Calculations on HfTi3C4 [Pm-3m] with HSE06 yield a density of states within about 0.2 eV of the Fermi level of 0.066 states/eV per atom.